crystal & space group & system & theory & result \\
\hline
Sc$_2$O$_3$ (scandium oxide) & R$\bar{3}$c, #167 & (0001) slab, 7.2 Å thick & r2SCAN & VBM depth below vacuum 8.7 eV \\
zinc-blende BP & - & (110) slab, 16.0 Å thick & HSE06 & electron affinity χ 4.8 eV \\
Hf$_5$ZrC$_2$N$_4$ & Cmmm, #65 & - & PBE & mixing enthalpy with respect to I4/mmm Zr$_3$CN$_2$ and I4/mmm Hf$_3$CN$_2$ 5.918 meV per atom \\
In4GaSb5 & R3m & neutral Sb vacancy (site 2 of 5), 30-atom cell & PBEsol & average displacement of first-nearest-neighbor atoms away from the defect site -0.544 Å; maximum host-atom displacement 0.822 Å \\
2H-SnS$_2$ & P$\bar{3}$m1, #164 & - & PBE+D3(BJ) & V/N 23 Å^3/atom \\
BaZnAsF & P4/nmm, #129 & (100) slab, 8.4 Å thick & HSE06 & electron affinity χ 2.2 eV \\
Cs2SeBr6 & Fm-3m & (111) surface, 12.3 Å film & HSE06@PBE & computed direct gap E$_g$,dir 2.924 eV \\
PdTeSe & P3m1, #156 & (11$\bar{2}$0) slab, 5.9 Å thick & PBEsol & surface energy γ 0.7 J m-2 \\